- ScWMoO6 in P-31c, no. 163, at T = 600 K: r2SCAN+U a-axis κph within one 100 nm crystallite 3.6 W/(m·K), b-axis lattice thermal conductivity of a single 100 nm grain 3.6 W/(m·K), c-axis lattice thermal conductivity of a single 100 nm grain 3.3 W/(m·K)
- Ni(O2)F in C2221, no. 20, at T = 300 K: r2SCAN+U median mean free path of heat-carrying phonons 5.5 nm, median velocity of the phonons responsible for heat conduction 3.4 km s⁻¹, median heat-carrier lifetime 1.5 ps